[MACE-MPA-0 (machine-learned potential)] tetragonal ordered CdSe0.5S0.5 (P-4m2): shear modulus (VRH average) = 13.53 GPa, Young's modulus E in the Hill approximation = 36.84 GPa, CdSe–CdS mixing energy (F-43m endmembers as reference) = 4.602 meV atom⁻¹, Poisson's ratio (Hill) = 0.362, longitudinal acoustic velocity (polycrystalline average) = 3.555 km s⁻¹, S-wave velocity of the polycrystalline material = 1.654 km s⁻¹
[PBEsol] orthorhombic W2MoSi6 (C222) (remark: doubtful): shear modulus (VRH average) = 158.8 GPa, Young's modulus E in the Hill approximation = 387.5 GPa, Poisson's ratio (Hill) = 0.220, longitudinal acoustic velocity (polycrystalline average) = 7.102 km s⁻¹, S-wave velocity of the polycrystalline material = 4.255 km s⁻¹, Debye temperature (elastic) = 591.6 K
[SevenNet-l3i5 (machine-learned potential)] rhombohedral La2ScAlO6 (R-3) (remark: doubtful: the cell is unstable against strain in DFT): shear modulus (VRH average) = 74.67 GPa, Young's modulus E in the Hill approximation = 194.9 GPa, C11 = 286.6 GPa, C12 = 133.8 GPa, C13 = 96.18 GPa, C33 = 277.6 GPa
[PBEsol] cubic ordered In0.75Ga0.25Sb (P-43m) (remark: doubtful): shear modulus (VRH average) = 19.07 GPa, Young's modulus E in the Hill approximation = 50.09 GPa, C11 = 62.80 GPa, C12 = 35.61 GPa, C44 = 23.93 GPa, maximum zone-centre vibrational frequency of the computational cell = 189.1 cm⁻¹